Computed values

[DFT (r2SCAN)] MgNSc3 (No. 221): mean CLTE (100 K) = 3.4 ppm/K, mean CLTE (200 K) = 7.1 ppm/K, mean CLTE (300 K) = 8.5 ppm/K, mean CLTE (400 K) = 9.0 ppm/K, mean CLTE (500 K) = 9.3 ppm/K, mean CLTE (700 K) = 9.5 ppm/K